Computed values

Crystal; Symmetry; Case; Theory; Remark; Result
bare (001) surface of C54-TiSi2; -; Si atom (bonded to H, and to 2 Si and 2 Ti of the surface) of intact adsorbed SiH3, coverage 0.64 per nm²; RPBE ΔSCF on r²SCAN+rVV10 geometries; "its lab check passed, but had no case like this; the thin slab distorts; the surface is metastable, as it has a lower form"; "binding energy of the Si 2p3/2 photoemission line (zero at the Fermi level, calibrated using one measured line) 100.04 eV; ΔBE(Si 2p3/2) vs. the substrate peak 0.96 eV"
ZnO; -; Li–N complex (Li(Zn)–N(O)), charge -1, spin 1/2, about C3v symmetry, nucleus: O with 1 Li at 1.92 Å and 3 Zn at 1.93 to 1.94 Å, 3.35 Å from the atom with the most spin, mean of 3 alike; HSE06 hybrid DFT; -; "¹⁷O HFC principal value Aii (lowest in magnitude) -0.41 MHz; ¹⁷O principal hyperfine coupling constant (middle by magnitude) -0.43 MHz; largest-magnitude principal value of the ¹⁷O hyperfine tensor -3.94 MHz; core spin-polarisation contribution to A_iso(¹⁷O) 0.77 MHz"
V_O + H near the interface of amorphous HfO2 on single-layer WS2; -; 1.1 Å into the amorphous HfO2 from interface 1; HSE06+D3(BJ); "one site in one model; the passivant doesn't stay bonded at the defect"; "integrated spin density in charge state +2 1 μB; shortest interatomic distance from the H atom to a bonded neighbour, O, charge state +2 0.971 angstrom; intrinsic atomic orbital (IAO) partial charge of H in charge state +2 0.37 e; maximum Hirshfeld spin moment on a single atom (Hf), charge state +2 0.38 μB"
amorphous In-Ga-Zn oxide (In:Ga:Zn = 2:3:1); -; "Ga atom (bonded to 4 O; 2.54 Å from the defect) at interstitial H (charge +1; as a hydroxyl; nearest metals Ga at 2.5 Å, In at 2.6 Å, Ga at 2.7 Å, In at 2.9 Å and Ga at 2.9 Å)"; HSE06 on r²SCAN geometries; "such values missed their lab check; a learned potential made the glass"; ⁷¹Ga NMR quadrupolar coupling parameter C_Q 17.3 MHz
bilayer of GaSe-type GaInS2 (S-In-Ga-S from the bottom) on SnS2 sliding from AbC AbbA to AbC BccB stacking; -; sites lettered from the bottom, anions in capitals, strained to a common lattice; rev-vdW-DF2; "not checked against measurements; this method probably binds layers somewhat too strongly"; "interlayer binding energy (in AbC AbbA stacking) 16.45 meV/Å²; activation energy for interlayer sliding from AbC AbbA stacking 17.00 meV per unit cell; ΔE/A for sliding out of AbC AbbA stacking 1.430 meV/Å²; ΔE_slide out of AbC BccB stacking 15.45 meV per unit cell"
rock salt ZnO with Si on 4.17% of the cation sites and compensating vacancies on 4.17% of the cation sites; -; stress-free, one quasi-random Zn44Si2O48 cell; r²SCAN+rVV10; -; "average Bader charge of Zn 1.34 e; average Bader charge of Si 3.29 e; average Bader charge of O -1.36 e"
reaction intermediate for cleavage of the Si–O bond in Si(OH)3-OSi(OH)3 (SiO2 cluster model) by H3PO4 in aqueous solution; -; "6 further explicit waters, etchant at 1 mol/L, associative path; at this point: adduct"; B3LYP-D4/C-PCM; -; length of the Si–O bond to the leaving group 1.662 angstrom
rhombohedral CaSi2; #166; N–vacancy complex (N(i)–Vac(Ca)), in a hole beside the vacant site; r²SCAN + defect scattering theory; "not checked against measurements; less reliable, as a host atom has left its site; probably only metastable against splitting into two defects"; "average residual resistivity per at.% over crystal directions, dilute limit 67.9 μΩ cm per at.%; dρ_0,a/dc (c → 0) 46.5 μΩ cm per at.%; c-axis residual resistivity per atomic percent in the dilute limit 111 μΩ cm per at.%"
AlN; -; S–vacancy complex (S(N)–Vac(Al)), charge +1, spin 3/2, about Cs symmetry, nucleus: S with 3 Al at 2.26 to 2.30 Å, part of the defect, 2.93 Å from the atom with the most spin; HSE06 hybrid DFT; "the ground state is unsure; the isotropic part lacks core polarization"; "sulfur-33 hyperfine interaction principal value closest to zero 29.7 MHz; ³³S HFC tensor principal component (intermediate in magnitude) 29.9 MHz; largest-magnitude principal value of the ³³S hyperfine tensor 40.2 MHz"
zircon-type ZrSiO4; -; Ru incorporated on the Zr sublattice (Ru(Zr)); HSE06 hybrid DFT; "less sure for a partly filled d or f shell; the host's gap may be too narrow"; "double acceptor level (−/2−) above Ev 4.40 eV; double acceptor level (−/2−) below Ec 2.06 eV"
a-GaZnO (Ga:Zn = 1:2); -; "Zn atom (bonded to 5 O; 3.88 Å from the defect) at an O vacancy holding two H (charge 0; as two H on metals; the missing O was bonded to 2 Ga and 1 Zn; nearest metals Zn at 1.7 Å, Ga at 2.3 Å, Ga at 2.3 Å, Zn at 3.4 Å and Ga at 3.4 Å)"; LAK on r²SCAN geometries; "such values missed their lab check; a learned potential made the glass; the sign means little, as η is near 1"; ⁶⁷Zn quadrupole coupling constant (C_Q) 19.4 MHz
Zr diffusion in fcc Al (bulk); -; -; RPBE; the same calculation in r2SCAN missed its lab check; "relative stability of substitutional Zr (energy above the lowest-energy Zr state there) 0.00 eV; energy difference between the substitutional Zr–vacancy pair on Al sites and the most stable state of Zr there 0.54 eV"
gas-phase dissociation Cu(nacnac)(SMe2)⁺ → Cu(SMe2) + nacnac⁺ (rearranged); -; nacnac: N,N'-dimethyl-2,4-pentanediiminato; ωB97M-V//ωB97X-D3(BJ); not checked against measurements; dissociation energy (T = 0 K) 2.28 eV
the reaction AlH2Cl* → AlH2* + Cl* on Al/Ru-terminated RuAl(110); -; -; optB88-vdW//rev-vdW-DF2; the same calculation in rev-vdW-DF2 missed its lab check; "forward barrier Ea,fwd, referenced to the adsorbed reactant 0.99 eV; ETS − E(gas-phase reactant) -2.67 eV"
GaN(10-10) (clean surface); -; "etch step *NH2 + *NH → *N + NH3(g) (NH3 forming from NH2 and a neighbouring NH; once the site has reacted with 3 HBr), 0.99 nm² cell"; HSE06-D3(BJ)//r²SCAN+rVV10; "not checked against measurements; a better way to the gas may need less; a higher saddle may lie on the way; includes a rearrangement after desorption; the initial surface may have a lower form"; overall energy barrier (largest increase from any state to a subsequent one, including desorption) 4.08 eV
hexagonal AlTa2C; #194; Sc incorporated on the Al sublattice (Sc(Al)); optB86b-vdW on r²SCAN geometries; not checked against measurements; defect formation energy of dissolved Sc, chemical potentials fixed by bulk Sc and bulk Al 0.68 eV
rock salt Al0.75Sc0.25N with Ca on 8.33% of the cation sites and Zr on 8.33% of the cation sites; -; stress-free, one quasi-random Al28Sc12Zr4Ca4N48 cell; r²SCAN+rVV10; not checked against measurements; a-axis lattice parameter 4.306 angstrom
amorphous phase of In-Ga-Zn-O with 2:1:1 cation stoichiometry; -; "Zn atom (bonded to 5 O; to 4 O without the defect; 3.00 Å from the defect) at an O vacancy with one H 3.4 Å away (charge -1; as H on metal; the missing O was bonded to 3 In and 1 Zn; the metals nearest to the vacant site are Ga at 1.6 Å, In at 1.7 Å, In at 2.4 Å, Zn at 3.0 Å and In at 3.6 Å)"; r2SCAN meta-GGA; "such values missed their lab check; a learned potential made the glass; metals trap two of the electrons, and in HSE06 such forms are almost never as stable as charge +1"; "⁶⁷Zn quadrupole coupling constant (C_Q) -10.0 MHz; η (EFG) 0.78"
cubic ZrN; #225; Sb incorporated on the N sublattice (Sb(N)); PBEsol on r²SCAN geometries; not checked against measurements; solution energy of Sb relative to bulk Sb and N2 9.45 eV
clean Ta(110) surface; -; "surface Ta atom (bonded to 10 Ta, and to O of the adsorbate; 0.1 Å above the adsorbate-free surface's top heavy atom; one of 3 alike) beside reacted CO2 (split into CO (on Ta) and O (on Ta)), coverage 0.81 per nm²"; RPBE ΔSCF on r²SCAN+rVV10 geometries; other products may be lower; "binding energy of the Ta 4f7/2 photoemission line (zero at the Fermi level, calibrated using one measured line) 22.19 eV; ΔBE(Ta 4f7/2) vs. the substrate peak 0.62 eV"
MgO; Fm-3m; F on O's site next to Li on Mg's site, charge 0, atom: F with 5 Mg at 2.12 to 2.19 Å and 1 Li at 2.34 Å, part of the defect; PBEsol ΔSCF on r²SCAN geometries; such values missed their lab check, which had only other elements; F 1s BE shift referenced to the fluorine-on-oxygen defect with charge +1 -0.66 eV
the gas-phase dissociation Y(iPr)Cl2⁻ → Y(iPr)Cl⁻ (rearranged) + Cl; -; -; ωB97M-V//ωB97X-D3(BJ); not checked against measurements; dissociation energy (T = 0 K) 5.38 eV
substrate-free ZrO2 film with a thickness of 6 cation layers, cut parallel to the (111) plane of the polar Pca21 crystal; -; polar axis c, with 1 × (OH⁻ added on the positive face and H⁺ added on the negative face), doped with 2 La for Zr and 1 O vacancy per 46 Å² cell, dopants in the outermost cation layer at the polarization's negative face; r²SCAN+rVV10; "this method missed its lab check; includes a lasting rearrangement of the host; the doped film is only metastable with the dopants in the middle"; La segregation energy with respect to the middle of the slab (negative values favour segregation) -1.118 eV per La
gaseous N(OH); -; name: hydroxonitrogen; G0W0@ωB97X-D3(BJ)//ωB97X-D3(BJ); not checked against measurements; "binding energy of occupied level 1, counted from the highest, with levels of like energy grouped 10.5 eV; binding energy of occupied level 2, counted from the highest, with levels of like energy grouped 11.7 eV; binding energy of occupied level 3, counted from the highest, with levels of like energy grouped 14.6 eV; binding energy of occupied level 4, counted from the highest, with levels of like energy grouped 14.8 eV; binding energy of occupied level 5, counted from the highest, with levels of like energy grouped 16.3 eV; binding energy of occupied level 6, counted from the highest, with levels of like energy grouped 16.6 eV"